{"formula": "Ca2LaPt2PdSn3", "sg": "Amm2, no. 38", "xc": "vdW-DF-cx", "remark": "doubtful: it includes the strain energy of another functional's geometry", "ΔHf [eV/atom]": -0.94}
{"formula": "Pt3Ni", "sg": "P4/mmm, no. 123", "xc": "AM05", "remark": "doubtful: it includes the strain energy of another functional's geometry", "ΔHf [eV/atom]": -0.05}
{"formula": "silver indium disulfide (AgInS2)", "sg": "R-3m, no. 166", "xc": "PET-OMat-S (machine-learned potential)", "ΔHf [eV/atom]": -0.36}
{"formula": "Cu2C2N2SeO", "sg": "P3m1", "xc": "DFT-PBEsol", "ΔHf [eV/atom]": 0.14}
{"formula": "Ti2PtNiSi2", "sg": "R3m, no. 160", "xc": "LAK", "ΔHf [eV/atom]": -0.82}
{"formula": "MoRuCo", "sg": "P21/m", "xc": "RPA@r2SCAN", "remark": "doubtful: it includes the strain energy of another functional's geometry", "ΔHf [eV/atom]": 0.09}
{"formula": "Ir7In", "sg": "Fm-3m, no. 225", "xc": "rSCAN", "remark": "doubtful: it includes the strain energy of another functional's geometry", "ΔHf [eV/atom]": 0.01}
{"formula": "FeCo4Pt", "sg": "P6/mmm, no. 191", "xc": "optB88-vdW", "remark": "doubtful: it includes the strain energy of another functional's geometry", "ΔHf [eV/atom]": -0.01}